DFT-PBEsol gives TiSn2 (010) (Fddd) (7.3 Å slab) a density of electronic states g(E) within roughly 0.2 eV on either side of the Fermi level of 0.766 states/eV per atom.

r2SCAN-L gives NbNi2Zn3 (110) (P4/mmm) (8.1 Å slab) a work function φ of 4.43 eV.

DFT (LDA) predicts that a neutral B interstitial in Y6Zn5Sn (Immm) (24-atom cell) has a density of electronic states g(E) within roughly 0.4 eV on either side of the Fermi level of 0.717 states/eV per atom.

DFT-r2SCAN gives Fe2PtNi (11-20) (R-3m) (6.5 Å slab) a work function φ of 4.41 eV.

r2SCAN+rVV10 predicts that Ti2Co3Si (10-10) (P63/mmc) (8.3 Å slab) has a density of electronic states g(E) within roughly 0.2 eV on either side of the Fermi level of 1.057 states/eV per atom.

DFT-r2SCAN predicts that a neutral Ti-site vacancy (VTi) in TiNb2Ru4Al (R-3m) (32-atom supercell) has a density of electronic states g(E) within roughly 0.4 eV on either side of the Fermi level of 0.184 states/eV per atom.

DFT-r2SCAN predicts that a (100)-cut slab of Hf4Ru3Ir (≈11-Å-thick layer, film plane {110} in the underlying cubic frame) has a density of electronic states g(E) within roughly 0.2 eV on either side of the Fermi level of 0.478 states/eV per atom.

MACE-MPA-0 (machine-learned potential) gives Ta4AlSi (I422) an elastic stiffness constant C44 of 101.8 GPa, a Voigt-Reuss-Hill Poisson ratio ν_VRH of 0.320, a polycrystalline longitudinal sound velocity of 5.188 km/s, a shear sound speed (polycrystalline) of 2.667 km/s and a θ_D from the mean sound velocity of 346.9 K.